With LAK ΔSCF on r2SCAN geometries, we obtain for an O atom (neighbours Ga at 1.82 Å (which has 4 O), Zn at 1.98 Å (5 O), In at 2.14 Å (4 O); 2.4 Å from the defect) at an O vacancy (charge 0; the missing O was bonded to 1 In and 2 Ga; nearest metals Ga at 1.6 Å, In at 1.7 Å, Ga at 2.5 Å, Zn at 3.0 Å and Ga at 3.5 Å) in low-density amorphous structure of InGaZnO4 at 5.53 grams per cubic centimetre (remark: not checked against measurements; a learned potential made the glass) a ΔBE(O 1s) relative to the O mean in the defect-free film of -0.04 eV.